Computed values

With DFT-PBEsol, we obtain for ZnNaP (P4/nmm, no. 129) (-3% uniaxial strain along [001]) (remark: doubtful) a static dielectric constant ε0 of 17.0.